Simulation summary

[DFT (r2SCAN)] monoclinic ScZr4N4 (C2/m, monoclinic): surface energy weighted by Wulff facet area fractions = 1.60 J/m^2, percentage of total facet area from the dominant form in the equilibrium morphology = 63 %, ECS flatness = 1.012, crystal elongation from the Wulff construction = 1, sphericity of the equilibrium crystal shape = 0.83, energy of formation for a particle 5 nanometres in size = -1.615 eV atom⁻¹
[DFT (r2SCAN)] (20-1)-oriented monoclinic cadmium metavanadate surface (C2/m, monoclinic): r²SCAN adsorption energy E_ads of molecularly adsorbed H2 = -0.12 eV
[DFT (r2SCAN)] orthorhombic Nb5GaC2 (Immm, orthorhombic): E_f = -0.38 eV atom⁻¹
[DFT (LDA)] monoclinic Sr2AuGe2 (C2/m, monoclinic): incompressibility = 39 GPa
[DFT (r2SCAN)] (012)-oriented orthorhombic Ta3Fe3AlSi5 surface (Immm, orthorhombic): surface energy = 2.35 J/m^2
[DFT (r2SCAN)] Sc2Hf3N4 (C2/m): E_f = -1.82 eV atom⁻¹
[DFT (r2SCAN)] (110)-oriented cubic Ti3Zn3C surface (Fd-3m, cubic): surface energy = 2.16 J/m^2
[hybrid DFT (HSE06)] dolomite-type barium titanium borate: E_f = -2.94 eV atom⁻¹
[hybrid DFT (HSE06)] Sr3WO6 (R-3): calculated band gap = 4.77 eV
[r2SCAN+rVV10] (121)-oriented orthorhombic LaNi3B surface (Imma, orthorhombic), spin-restricted: work function φ = 3.83 eV
[DFT (r2SCAN)] (0001)-oriented trigonal Hf6CO2 surface (P-31m, trigonal): surface energy = 1.60 J/m^2
[DFT (r2SCAN)] hexagonal Cu4SnGe (P-6m2, hexagonal): V/N = 14.5 Å³ per atom